Calculated properties

crystal, symmetry, functional, Rashba spin-orbit coupling strength at the top of the valence band in r2SCAN [eV Å], r2SCAN VBM valley splitting [meV]
Pb3InS3Br, R3m, r²SCAN with spin-orbit coupling, 0.83, 0.000
Pb3InSe3Cl, R3m, r²SCAN with spin-orbit coupling, 1.44, 0.000